Q: What does DFT-PBEsol give for the (010) surface of Na2LaLuS4 (space group C2/m) (10.1 Å film) (remark: doubtful: it includes the strain energy of another functional's geometry)?
A: The E_surf is 0.81 J/m².

Task: estimate the DFT-PBE result for a NiAs-type nickel monotelluride(11-20) slab (film 6.0 angstroms in thickness).
Answer: electron work function 4.53 eV

Task: estimate the HSE06@PBE result for a sheet of Hf4Se3S5 (space group Cm) (3 layers).
Answer: electron affinity (EA) 4.81 eV

Q: What does DFT (LDA) give for the (110) face of HfSiO4 (hafnium(IV) silicate) (space group #216) (film 11.7 angstroms in thickness)?
A: The E_vac − E_VBM is 5.84 eV.

Task: estimate the PBE+D3(BJ) result for an ultrathin sheet of TiHfS2Se2 (space group #10) (number of layers: 1).
Answer: enthalpy of formation -1.27 eV atom⁻¹

Task: estimate the DFT-PBEsol result for ScInN2 (space group R-3m).
Answer: enthalpy of formation -0.95 eV atom⁻¹

Task: estimate the DFT (LDA) result for an ordered CoGe0.5Si0.5(001) slab (space group #4) (film 4.5 angstroms in thickness).
Answer: electron work function 4.89 eV

Q: What does DFT-r2SCAN give for tetradymite-type Bi2Te2Se (space group R-3m)?
A: The conduction-band effective mass is 0.11 m_0.

Task: estimate the DFT (LDA) result for an AuNa2(101) slab (space group #140) (film 4.3 angstroms in thickness).
Answer: E_surf 0.48 J/m²

Q: What does AM05+U give for MgZnCd4O6 (space group Cm)?
A: The conduction-band effective mass is 0.11 m_0.

As measured, Ga2O3 (C2/m) has a formation enthalpy of -1089.1 kJ/mol (monoclinic, 298 K).
Q: What does r2SCAN+D3(BJ) give for β-gallium sesquioxide (space group #12) (remark: doubtful: it includes the strain energy of another functional's geometry)?
A: The enthalpy of formation is -2.12 eV atom⁻¹.

Task: estimate the DFT (LDA) result for an ultrathin sheet of ordered NiSe0.5Te0.5 (space group #99) (layer count 3) (remark: doubtful).
Answer: electron work function 5.11 eV